Simulation summary

formula, space group, system, method, remark, result, expt.
PdAu, "P-6m2, hexagonal", -, DFT (PBE), doubtful: it includes the strain energy of another functional's geometry, E_form -0.02 eV/atom, -
ordered Ge0.5Si0.5O2, "Pc, monoclinic", -, DFT (PBEsol), -, shortest interatomic distance d_min 1.624 Å, -
LiCrSSe, "R3m, rhombohedral", -, vdW-DF-cx, -, total magnetic moment per atom 0.75 Bohr magnetons per atom, -
germanium (Ge), "P6_3/mmc, hexagonal", "(0001) facet, d_slab = 7.4 Å", r2SCAN+SOC, doubtful: it includes the strain energy of another functional's geometry, γ_surf 0.34 J m⁻², Ge (Fd-3m): surface energy = 1.06 J/m² ({111} implied)
IrPt2Ni5Si8, Pm, -, r2SCAN meta-GGA, -, electronic density of states near the Fermi level (within about 0.4 eV) 0.248 states/eV per atom, -
Li2AuGa (110) surface, "F-43m, cubic", d_slab = 6.5 Å, PBE+rVV10L, -, electronic density of states near the Fermi level (within about 0.2 eV) 0.419 states/eV per atom, -
NbMoS4, "Cm, monoclinic", "atomically thin sheet, 2L", revPBE, -, calculated band gap 0.00 eV, -
wurtzite ZnO, P63mc, "neutral Zn vacancy, 36-atom cell, Zn-rich", PET-OMat-S+D3(BJ) (machine-learned potential), -, E_f 5.50 eV, -
α-tin monoxide, "P4/nmm, tetragonal", "copper dopant on a tin site (Cu_Sn), substitution level 1/16", rVV10, -, electronic density of states near the Fermi level (within about 0.4 eV) 0.099 states/eV per atom; spin polarization ratio near the Fermi energy -40.58 %; net spin magnetic moment per cell 0.963 μB; maximum atom-resolved spin moment 0.541 μB, -
Si3C, Imm2, -, DFT-LDA, -, electronic density of states near the Fermi level (within about 0.2 eV) 0.113 states/eV per atom, -
TiGe2O6 (001) surface, "C2, monoclinic", d_slab = 17.3 Å, DFT (PBEsol), -, γ_surf 0.52 J m⁻², -
Sn4Ge7Si, "P3m1, trigonal", "neutral antisite silicon on the germanium sublattice (Si_Ge) (site 7 of 7), 36-atom cell, chemical potentials of the pure elements", MACE-MPA-0 (machine-learned potential), -, E_f 0.19 eV, -
Bi2Sb2Se3Te3, "C2/m, monoclinic", "atomically thin sheet, 2L", PBE+D4, -, IP 4.99 eV, -
SrPb (010) surface, "Cmcm, orthorhombic", d_slab = 18.6 Å, DFT (PBE), -, γ_surf 0.31 J m⁻², -
TaNb2C3, "I4/mmm, tetragonal", "neutral antisite carbon on the niobium sublattice (C_Nb), 30-atom cell, chemical potentials of the pure elements", SCAN, doubtful: it includes the strain energy of another functional's geometry, E_f 7.60 eV, -
Ba2HF3, R3m, "(11-20) surface, 8.7 Å film", DFT (PBEsol), -, slab thickness between the outermost nuclei 6.695 Å; shortest interatomic distance d_min 2.550 Å, -
Bi2Te2Se, -, "neutral antisite bismuth on the tellurium sublattice (Bi_Te) in a sheet, -1% in-plane biaxial strain, 35-atom supercell, referenced to the pure elements", DFT-LDA, doubtful: it includes the strain energy of another functional's geometry, E_f 1.33 eV, -
PdAu4 (001) surface, "C2/m, monoclinic", d_slab = 6.0 Å, revPBE, -, work function φ 4.55 eV, -
Sr4CuCoN4 (100) surface, "C2/m, monoclinic", d_slab = 12.4 Å, MACE-MPA-0 (machine-learned potential), -, γ_surf 0.58 J m⁻², -
CdZnO2, Pmc21, "(010) surface, 12.1 Å film", DFT (PBE), -, γ_surf 0.74 J m⁻², -
CsCl-type MgPd (110) surface, -, d_slab = 11.3 Å, WC, doubtful: it includes the strain energy of another functional's geometry, γ_surf 1.25 J m⁻², -
B19 TiAu, Pmma, "(110) surface, 7.3 Å film", EAM (force field), -, γ_surf 1.23 J m⁻², -
BaNiS2 (100) surface, "P4/nmm, tetragonal", d_slab = 4.4 Å, DFT (PBEsol), -, electronic density of states near the Fermi level (within about 0.2 eV) 0.653 states/eV per atom, -
MnCoFe4O8, "F-43m, cubic", -, rigid-ion Morse (force field), -, bulk modulus K 171 GPa, -